Calculations on a neutral vacancy on the Se sublattice in wurtzite-stannite CdCu2SiSe4 with DFT-r2SCAN yield a total magnetic moment change ΔM upon vacancy formation of 0.00 Bohr magnetons.
Calculations on orthorhombic SnSrS3 (Pnma, orthorhombic) with the study of doping limits (r2SCAN, against HSE06's band edges) yield an upper limit of the Fermi level under n-type doping, measured down from the CBM of -0.222 eV and a Fermi-level limit for hole doping, measured upward from the top of the valence band of 0.36 eV.
Calculations on the (0001) face of rhombohedral Bi2PbS4 (R-3m, rhombohedral) with r2SCAN+rVV10 yield an E_surf of 0.14 J/m^2.
With learned potential, on a structure that it relaxed and DFT didn't, we obtain for the (110) face of tetragonal Ni4MgAs2 (P42/mnm, tetragonal) a nitrogen adsorption energy predicted by a machine-learning interatomic potential on a structure optimised by the potential rather than by DFT of -0.03 eV.